First-principles data

Crystal & Symmetry & Functional & G-modulus [GPa] & Modulus of elasticity [GPa] & Poisson's ratio σ & Mass per unit volume [g cm⁻³] & Inverse volume compressibility [GPa] & Universal anisotropy index (5G_V/G$_R$ + K$_V$/K$_R$ − 6) \\
\hline
CaCuIn$_6$ intermetallic & P4/mmm, #123 & r²SCAN & 16.2 & 43.8 & 0.35 & 6.55 & 49.7 & 0.40 \\